Simulation summary

Task: estimate the SG4 result for yttrium-site calcium (CaY) in Mg3Y2Cu (R-3m, #166) (1 of 8 replaced).
Answer: substitutional energy 0.09 eV

Task: estimate the HSE result for copper-site platinum (PtCu) (site 2 of 4) in Pd2AuCu9 (P4/mmm, #123) (1 of 36 replaced) (remark: doubtful: it includes the strain energy of another functional's geometry).
Answer: substitutional energy -0.10 eV

Q: What does GGA-PBEsol give for barium-site strontium (SrBa) in BaCu2O2 (I41/amd, #141) (1 of 6 replaced) (remark: doubtful: it relaxed to a cell whose proportions differ from the given one's by over 8%)?
A: The substitutional energy is -0.10 eV.

Task: estimate the r²SCAN+SOC result for gallium-site zinc (ZnGa) (9-fold site) in YPd6Ga4 (P-6m2, #187) (1 of 12 replaced) (remark: doubtful: it includes the strain energy of another functional's geometry).
Answer: substitutional energy 0.59 eV

Task: estimate the GGA-PBEsol result for titanium-site magnesium (MgTi) (site 2 of 3) in Ti4Mo3Al9 (P4/mmm, #123) (1 of 8 replaced).
Answer: substitutional energy 1.04 eV

Task: estimate the LDA result for Al substituting for Zn (site 3 of 3) in ScZn3InO6 (R3m) (1 in 9) (remark: doubtful: it includes the strain energy of another functional's geometry).
Answer: substitutional energy -2.64 eV

Q: What does rVV10 give for vanadium-site niobium (Nb_V) in 1T-VSe2 (P-3m1, #164) (1 of 9 replaced)?
A: The substitutional energy is -0.37 eV.

Task: estimate the LDA result for germanium-site lead (PbGe) in β-MoGe2 (1 of 18 replaced) (remark: doubtful: it includes the strain energy of another functional's geometry).
Answer: substitutional energy 2.10 eV

Task: estimate the r²SCAN result for scandium-site tungsten (WSc) in Mg6LaSc (P4/mmm, #123) (1 of 4 replaced).
Answer: substitutional energy 3.39 eV

Task: estimate the GGA-PBEsol result for nickel-site platinum (PtNi) (site 1 of 2) in Ni3Al2 (Fdd2, #43) (1 of 18 replaced).
Answer: substitutional energy -0.53 eV

Q: What does SevenNet-0 (machine-learned potential) give for titanium-site hafnium (HfTi) in TiWCo4 (P-6m2, #187) (1 of 6 replaced)?
A: The substitutional energy is -0.03 eV.

Q: What does PET-OMat-S+D3(BJ) (machine-learned potential) give for Pt substituting for Si in SiS2 (P21/c) (1 in 12)?
A: The substitutional energy is 3.50 eV.

Task: estimate the HSE result for Sc substituting for Ba (site 3 of 3) in Ba5Nb4O15 (P-3m1) (1 in 5) (remark: doubtful: it includes the strain energy of another functional's geometry).
Answer: substitutional energy 0.39 eV

Task: estimate the optB86b-vdW result for boron-site gallium (GaB) in AlB2 (P6/mmm, #191) (1 of 48 replaced) (remark: doubtful: it includes the strain energy of another functional's geometry).
Answer: substitutional energy 3.29 eV

Task: estimate the LDA result for titanium-site lutetium (LuTi) in TiO2-II (1 of 16 replaced) (remark: doubtful: it includes the strain energy of another functional's geometry).
Answer: substitutional energy 1.68 eV

Task: estimate the GGA-PBEsol result for Ga substituting for Al in Ru3Al2B2 (Cmmm) (1 in 10).
Answer: substitutional energy 0.79 eV